First-principles data

Calculations on oxygen-vacancy–hydrogen complex near the interface of an amorphous HfO2 film on amorphous Al2O3 (at a depth of 0.1 Å in amorphous Al2O3 from interface 1) with HSE06 (remark: one site in one model; not checked against measurements) yield an E_bind (> 0 if bound) relative to interstitial H 5.8 Å into amorphous HfO2, E_F at CBM (a-HfO2) of 0.18 eV.